Computed values

KSrBi in P4/nmm by LDA => effective mass of electrons 0.16 m0
Pd$_8$HgGe$_2$ in C2/m, #12 by MACE-MPA-0 (machine-learned potential) => bulk modulus 121 GPa
Pd$_4$Cu$_2$InGa in I4/mmm, #139 by HSE06 => theoretical bandgap 0.00 eV
TaCu in P4/nmm, #129 by PBEsol => bulk modulus 189 GPa